Calculated properties

With r2SCAN meta-GGA, we obtain for K2Ba2OTe2 (I4/mmm, No. 139) an energy of formation of -1.86 eV/atom.
Calculations on Y8Fe2As9 (yttrium iron arsenide) (C2/m, No. 12) with r2SCAN meta-GGA yield an energy of formation of -1.51 eV/atom.
With HSEsol, we obtain for KNaS (potassium sodium sulfide) (Fddd, No. 70) an energy of formation of -1.13 eV/atom.
Calculations on vacancy-ordered double perovskite rubidium hexaiodoplatinate(IV) with r2SCAN+rVV10 yield an energy of formation of -0.91 eV/atom.